Simulation summary

DFT (r2SCAN) predicts that orthorhombic Y2Ga2GeSi (Amm2, No. 38) has a mean Bader effective charge QB of Y of 1.59 e, a mean Bader effective charge QB of Ga of -0.32 e, a mean Bader effective charge QB of Ge of -1.26 e and a mean Bader effective charge QB of Si of -1.28 e.